With PBEsol, we obtain for monoclinic TiMo2Si3Ge3 (C2) a formation energy per atom of -0.44 eV/atom.
With SCAN+rVV10, we obtain for YAsS (Pnma) (remark: doubtful: it includes the strain energy of another functional's geometry) a formation energy per atom of -1.86 eV/atom.
Calculations on HfTiCu3 (P4/nmm) with mBEEF (remark: doubtful: it includes the strain energy of another functional's geometry) yield a formation energy per atom of -0.16 eV/atom.
Calculations on rhombohedral CaZnPH (R-3m) with r2SCAN yield a formation energy per atom of -0.83 eV/atom.
With HSE06, we obtain for orthorhombic Pd2Au12AlIn (Cmmm) a formation energy per atom of -0.20 eV/atom.
Calculations on Pd2Au3Sn2 (C2/m) with r2SCAN yield a formation energy per atom of -0.23 eV/atom.
Calculations on tetragonal Li2TlICl2 (I-42m) with r2SCAN yield a formation energy per atom of -1.60 eV/atom.
With LDA, we obtain for SrCF (C2/m) a formation energy per atom of -2.11 eV/atom.